Within r2SCAN+rVV10, non-crystalline Si32Ge13Te55 (remark: a learned potential made the glass; this method failed its lab check; its conductivities tend to be low) is found to have a Allen-Feldman thermal conductivity (600 K) of 0.134 W/(m K).

amorphous As39Ge9Se52 was studied in r2SCAN+rVV10 (remark: a learned potential made the glass; this method failed its lab check; its conductivities tend to be low), where its Allen-Feldman thermal conductivity (600 K) equals 0.150 W/(m K).

Within r2SCAN+rVV10, amorphous Si66Zr23Zn11 oxide (remark: a learned potential made the glass; this method failed its lab check; its conductivities tend to be low) is found to have a Allen-Feldman thermal conductivity (100 K) of 0.403 W/(m K), a Allen-Feldman thermal conductivity (150 K) of 0.539 W/(m K), a Allen-Feldman thermal conductivity (200 K) of 0.631 W/(m K), a Allen-Feldman thermal conductivity (250 K) of 0.698 W/(m K), a Allen-Feldman thermal conductivity (400 K) of 0.819 W/(m K) and a Allen-Feldman thermal conductivity (500 K) of 0.864 W/(m K).

Within r2SCAN+rVV10, amorphous C48H27Si25 at 2.115 g/cm³ (remark: a learned potential made the glass; this method failed its lab check; its conductivities tend to be low) is found to have a Allen-Feldman thermal conductivity (600 K) of 0.947 W/(m K).

Within r2SCAN+rVV10, non-crystalline 65.9ZnO-13.6Ga2O3-20.5MgO (mol%) (remark: a learned potential made the glass; this method failed its lab check; its conductivities tend to be low) is found to have a Allen-Feldman thermal conductivity (600 K) of 0.910 W/(m K).

non-crystalline 52.8SnO2-22.8ZnO-20.7WO3-3.6Ga2O3 (mol%) was studied in r2SCAN+rVV10 (remark: a learned potential made the glass; this method failed its lab check; its conductivities tend to be low), where its Allen-Feldman thermal conductivity (100 K) equals 0.389 W/(m K), its Allen-Feldman thermal conductivity (150 K) equals 0.511 W/(m K), its Allen-Feldman thermal conductivity (200 K) equals 0.594 W/(m K), its Allen-Feldman thermal conductivity (250 K) equals 0.653 W/(m K), its Allen-Feldman thermal conductivity (400 K) equals 0.747 W/(m K) and its Allen-Feldman thermal conductivity (500 K) equals 0.777 W/(m K).

non-crystalline 95.3SiO2-4.7B2O3 (mol%) was studied in r2SCAN+rVV10 (remark: a learned potential made the glass; the cells have voids; this method failed its lab check; its conductivities tend to be low), where its Allen-Feldman thermal conductivity (100 K) equals 0.455 W/(m K), its Allen-Feldman thermal conductivity (150 K) equals 0.634 W/(m K), its Allen-Feldman thermal conductivity (200 K) equals 0.760 W/(m K), its Allen-Feldman thermal conductivity (250 K) equals 0.851 W/(m K), its Allen-Feldman thermal conductivity (400 K) equals 1.02 W/(m K) and its Allen-Feldman thermal conductivity (500 K) equals 1.07 W/(m K).

non-crystalline C75H25 (ρ = 2.478 g/cm³) was studied in r2SCAN+rVV10 (remark: a learned potential made the glass; this method failed its lab check; its conductivities tend to be low), where its Allen-Feldman thermal conductivity (600 K) equals 2.62 W/(m K).

Within r2SCAN+rVV10, non-crystalline 66.7In2O3-33.3ZnO (mol%) (remark: a learned potential made the glass; this method failed its lab check; its conductivities tend to be low) is found to have a Allen-Feldman thermal conductivity (600 K) of 0.916 W/(m K).

Within r2SCAN+rVV10, amorphous As27Te73 (remark: a learned potential made the glass; this method failed its lab check; its conductivities tend to be low) is found to have a Allen-Feldman thermal conductivity (600 K) of 0.131 W/(m K).

non-crystalline Ga22Te53S25 was studied in r2SCAN+rVV10 (remark: a learned potential made the glass; the alloy has partly unmixed; this method failed its lab check; its conductivities tend to be low), where its Allen-Feldman thermal conductivity (600 K) equals 0.140 W/(m K).

Within r2SCAN+rVV10, amorphous Ge13Te55Se32 (remark: a learned potential made the glass; this method failed its lab check; its conductivities tend to be low) is found to have a Allen-Feldman thermal conductivity (600 K) of 0.129 W/(m K).

Within r2SCAN+rVV10, amorphous Ge32Si29Te39 (remark: a learned potential made the glass; this method failed its lab check; its conductivities tend to be low) is found to have a Allen-Feldman thermal conductivity (600 K) of 0.171 W/(m K).

non-crystalline 30.5Bi2O3-25.8Ta2O5-43.8HfO2 (mol%) was studied in r2SCAN+rVV10 (remark: a learned potential made the glass; this method failed its lab check; its conductivities tend to be low), where its Allen-Feldman thermal conductivity (600 K) equals 0.763 W/(m K).

amorphous La56Al33Zr11 oxide was studied in r2SCAN+rVV10 (remark: a learned potential made the glass; this method failed its lab check; its conductivities tend to be low), where its Allen-Feldman thermal conductivity (600 K) equals 0.877 W/(m K).

Within r2SCAN+rVV10, non-crystalline Ge33Se53Te14 (remark: a learned potential made the glass; this method failed its lab check; its conductivities tend to be low) is found to have a Allen-Feldman thermal conductivity (100 K) of 0.131 W/(m K), a Allen-Feldman thermal conductivity (150 K) of 0.140 W/(m K), a Allen-Feldman thermal conductivity (200 K) of 0.144 W/(m K), a Allen-Feldman thermal conductivity (250 K) of 0.146 W/(m K), a Allen-Feldman thermal conductivity (400 K) of 0.149 W/(m K) and a Allen-Feldman thermal conductivity (500 K) of 0.149 W/(m K).

Within r2SCAN+rVV10, non-crystalline 47.9TiO2-22.7Ta2O5-29.4ZrO2 (mol%) (remark: a learned potential made the glass; this method failed its lab check; its conductivities tend to be low) is found to have a Allen-Feldman thermal conductivity (600 K) of 1.03 W/(m K).

non-crystalline Al0.6Si0.4O1.504N0.131 was studied in r2SCAN+rVV10 (remark: a learned potential made the glass; this method failed its lab check; its conductivities tend to be low), where its Allen-Feldman thermal conductivity (600 K) equals 1.46 W/(m K).

Within r2SCAN+rVV10, non-crystalline 76.5ZnO-23.5Al2O3 (mol%) (remark: a learned potential made the glass; this method failed its lab check; its conductivities tend to be low) is found to have a Allen-Feldman thermal conductivity (600 K) of 0.911 W/(m K).

amorphous Sb22Te32Se24S22 was studied in r2SCAN+rVV10 (remark: a learned potential made the glass; this method failed its lab check; its conductivities tend to be low), where its Allen-Feldman thermal conductivity (100 K) equals 0.141 W/(m K), its Allen-Feldman thermal conductivity (150 K) equals 0.147 W/(m K), its Allen-Feldman thermal conductivity (200 K) equals 0.150 W/(m K), its Allen-Feldman thermal conductivity (250 K) equals 0.152 W/(m K), its Allen-Feldman thermal conductivity (400 K) equals 0.153 W/(m K) and its Allen-Feldman thermal conductivity (500 K) equals 0.153 W/(m K).

amorphous Zr83Hf17 oxide was studied in r2SCAN+rVV10 (remark: a learned potential made the glass; this method failed its lab check; its conductivities tend to be low), where its Allen-Feldman thermal conductivity (600 K) equals 1.13 W/(m K).

Within r2SCAN+rVV10, non-crystalline 11.1Ta2O5-88.9TeO2 (mol%) (remark: a learned potential made the glass; this method failed its lab check; its conductivities tend to be low) is found to have a Allen-Feldman thermal conductivity (100 K) of 0.301 W/(m K), a Allen-Feldman thermal conductivity (150 K) of 0.391 W/(m K), a Allen-Feldman thermal conductivity (200 K) of 0.455 W/(m K), a Allen-Feldman thermal conductivity (250 K) of 0.501 W/(m K), a Allen-Feldman thermal conductivity (400 K) of 0.578 W/(m K) and a Allen-Feldman thermal conductivity (500 K) of 0.603 W/(m K).

Within r2SCAN+rVV10, non-crystalline Ge5S50Te45 (remark: a learned potential made the glass; this method failed its lab check; its conductivities tend to be low) is found to have a Allen-Feldman thermal conductivity (100 K) of 0.133 W/(m K), a Allen-Feldman thermal conductivity (150 K) of 0.140 W/(m K), a Allen-Feldman thermal conductivity (200 K) of 0.143 W/(m K), a Allen-Feldman thermal conductivity (250 K) of 0.144 W/(m K), a Allen-Feldman thermal conductivity (400 K) of 0.146 W/(m K) and a Allen-Feldman thermal conductivity (500 K) of 0.146 W/(m K).

Within r2SCAN+rVV10, non-crystalline 84.8Ta2O5-5.7Al2O3-9.5ZrO2 (mol%) (remark: a learned potential made the glass; this method failed its lab check; its conductivities tend to be low) is found to have a Allen-Feldman thermal conductivity (600 K) of 0.826 W/(m K).